{"formula": "zirconium titanium niobium nitride ZrTi3NbN5", "sg": "R3m, no. 160", "xc": "r²SCAN", "density of states within about 0.4 eV of the Fermi level [states/eV per atom]": 0.404}
{"formula": "Sr-Ca-Cu compound SrCa2Cu9", "sg": "C2/m, no. 12", "case": "iron-for-copper substitution (site 2 of 3), 1 in 27", "xc": "r²SCAN", "density of states within about 0.4 eV of the Fermi level [states/eV per atom]": 0.443, "spin polarisation near the Fermi level [%]": -6.89, "net spin moment of the cell [μB]": 2.8, "largest spin moment on one atom [μB]": 3.010}
{"formula": "Zr-Cr-Al compound Zr3Cr8Al", "sg": "P3m1, no. 156", "case": "hafnium-for-zirconium substitution (next to 12 Cr and 4 Zr), 1 in 9", "xc": "r²SCAN+SOC", "density of states within about 0.4 eV of the Fermi level [states/eV per atom]": 0.937}
{"formula": "barium zinc indium germanide Ba2Zn4InGe3", "sg": "P-4m2, no. 115", "xc": "r²SCAN", "lattice constant a [Å]": 4.520, "lattice constant c [Å]": 10.96}